We ran HSE06 on the sulfur–vacancy complex (S_O–V_O) in m-hafnium dioxide (charge -1, spin 1/2, on the O site with 3 Hf at a mean 2.08 Å and the O site with 3 Hf at a mean 2.08 Å, about C1 symmetry, nucleus: Hf with 5 O at 2.12 to 2.37 Å and 1 S at 2.37 Å, with the most spin) (remark: hardly checked against measurements for such a metal; this charge is never the stable one; the orbital term is left out, and may be large; the isotropic part lacks core polarization) and found that its isotropic ¹⁷⁷Hf hyperfine coupling a is 12.1 MHz and its axial ¹⁷⁷Hf hyperfine coupling b (A∥ = a + 2b) is -7.59 MHz.